Calculated properties

DFT (PBEsol) gives rock-salt ScBi (space group Fm-3m) a density of states N(E) averaged over approximately EF ± 0.2 eV of 0.193 states/eV per atom, an average Fermi velocity of 6.271 10⁵ m/s, a polycrystalline shear modulus in the Voigt-Reuss-Hill approximation of 34.05 GPa, a Young's modulus (Voigt–Reuss–Hill average) of 87.14 GPa, a c11 of 151.4 GPa and a c12 of 23.17 GPa.